Computed values

Calculations on the first intermediate of Si–N bond scission in SiF3-NHCH3 (SiCN cluster model) by aqueous OH⁻ (3 further explicit waters, etchant at 1 mol/L, associative path; at this point: adduct) with B3LYP-D4/C-PCM yield a Si–N distance to the leaving group of 1.698 Å, a new Si–O bond length of 1.858 Å and an entering group–reaction centre–leaving group bond angle of 91 deg.
With optB88-vdW//rev-vdW-DF2, we obtain for the elementary step HCOOH* → HCOO* + H* on C2H5-covered Ru(0001) with 4.9 preadsorbed C2H5 per nm² (periodic surface cell of 1.02 square nanometres) (remark: not checked against measurements; the layer has a lower arrangement that the search missed; the search may have missed a lower arrangement of the layer) a reaction energy with each species adsorbed separately of -1.30 eV.
With harmonic transition-state theory on RPBE//rev-vdW-DF2, we obtain for the reaction Rh(CH2CHCHCH2)(Cp)* → Rh(CH2CHCHCH2)* + (Cp)* on Rh(100) (remark: an adsorbate's ring lies on the surface, and has nearly left its metal; it probably has a faster way to split) a base-10 logarithm of the forward reaction rate constant in s⁻¹ at 200 °C of 7.3, a base-10 logarithm of the forward reaction rate constant in s⁻¹ at 300 °C of 8.3 and a base-10 logarithm of the forward reaction rate constant in s⁻¹ at 400 °C of 9.0.
Calculations on Ti(NMe2)4 adsorbed on bare GaN(10-10) (coverage 1.01 × 10¹⁴ cm⁻², molecular state) with r2SCAN+rVV10 (remark: partly dissociated, with a bond stretched by over 18%) yield an energy cost of deforming the surface to its adsorbed geometry of 0.90 eV, an adsorbate deformation energy of 3.45 eV, a ΔE_int of the deformed adsorbate and slab of -8.42 eV and a nonlocal dispersion contribution to the adsorption energy of -1.09 eV.
Calculations on the reaction O-H* + Ti(NMe2)4 → O-Ti(NMe2)3* + HNMe2 (first ligand exchange) on Si(100)-(2×1), with one OH and one H on each dimer, and every OH on the same side of the row (1.18 nm² cell) with r2SCAN+rVV10 yield a change in zero-point energy from the adsorbed initial state to the transition state of -0.03 eV, a zero-point energy of the transition state relative to that of the isolated reactants of -0.01 eV, a ZPE correction to the pre-reaction adsorption energy of 0.02 eV and a vibrational zero-point energy of the separated products relative to the separated reactants of 0.04 eV.
Calculations on SiF4 adsorbed on amine-functionalized monoclinic HfO2(001) with bridging NH2 and bridging OH at 3.8 and 3.8 per nm², respectively (coverage 0.95 × 10¹⁴ cm⁻², molecular state) with RPBE-D3//r2SCAN+rVV10 (remark: not checked against measurements; the surface is metastable, as it has a lower form) yield an adsorbate binding energy Eb (more negative = stronger binding) of -0.70 eV.
Calculations on Hf0.5Zr0.5O2:(Ca,Ta) in the polar Pca2₁ phase, on 6.25% and 12.5% of cation sites respectively (0 GPa, Hf13Zr13Ta4Ca2O64 quasirandom supercell, single configuration) with DFT-HSE06 (remark: not checked against measurements) yield a calculated Eg (counting any defect levels) of 5.16 eV.
With G0W0@ωB97X-D3(BJ)//ωB97X-D3(BJ), we obtain for gaseous TiCpMe (name: (cyclopentadienyl)(methyl)titanium) (remark: not checked against measurements) a binding energy of occupied level 1 counted down from the HOMO, degenerate levels counted once of 6.4 eV, a binding energy of occupied level 2 counted down from the HOMO, degenerate levels counted once of 7.4 eV, a binding energy of occupied level 3 counted down from the HOMO, degenerate levels counted once of 8.7 eV, a binding energy of occupied level 4 counted down from the HOMO, degenerate levels counted once of 8.9 eV, a binding energy of occupied level 5 counted down from the HOMO, degenerate levels counted once of 9.2 eV and a binding energy of occupied level 6 counted down from the HOMO, degenerate levels counted once of 12.7 eV.
With DFT-PBEsol, we obtain for Mo_3 cluster on the clean m-WO3(001) surface (lowest-energy isomer identified, without surface reaction) (remark: the same calculation in r2SCAN+rVV10 missed its lab check; may include a change of the surface itself; an atom lies within the surface; rests on an intact structure that is metastable against reacting with the surface) a ΔE per atom relative to bulk metal of 1.57 eV and a per-atom atomization energy of the supported cluster, to free atoms and the bare surface of 5.55 eV.
With ωB97M-V//r2SCAN+rVV10 with a CCSD(T) cluster correction, we obtain for the reaction O-V(NEtMe)3* → O-V(NEtMe)(NMeCHMe)* + HNEtMe (hydrogen transfer between ligands; following O-H* + V(NEtMe)4 → O-V(NEtMe)3* + HNEtMe; the grafted V is bonded to one O of the surface) on low-cristobalite SiO2(101) with 4.9 single silanol groups per square nanometre (1.63 nm² simulation cell) (remark: not checked against measurements) a reaction energy ΔEr to the isolated products of 1.69 eV, a reaction energy with products still adsorbed of 0.68 eV and a desorption energy E_des (gaseous product) of 1.01 eV.
Calculations on P_S in Zn4SeS3 (#215) (ordered alloy) with DFT-HSE06 yield a shortest P–Zn bond length, q = +1 of 2.31 Å, an off-center displacement of P (charge state +1) of 0.78 Å, a shortest P–Zn bond length, q = 0 of 2.32 Å and an off-center displacement of P (charge state 0) of 0.08 Å.
Calculations on a Zn atom (neighbours O at 1.89, 1.93 and 1.98 Å; H at 1.74 Å; nearest metal Ga at 2.93 Å; 1.74 Å from the defect) at an O vacancy holding one H (charge 0; as H on metal; the missing O was bonded to 2 Ga and 1 Zn; nearest metals Ga at 1.8 Å, Zn at 2.0 Å, Ga at 2.2 Å, Ga at 2.6 Å and Ga at 2.8 Å) in gallium zinc oxide (amorphous, 5 Ga per 1 Zn) with HSE06 on r2SCAN geometries (remark: a learned potential made the glass; it may ionize in a larger cell; this form is never the stable one in HSE06) yield a local s spin magnetization inside the PAW sphere of 0.011 electrons, a p-electron spin moment of the atom within its PAW sphere of 0.016 electrons and a d-projected spin population within the atomic PAW sphere of 0.005 electrons.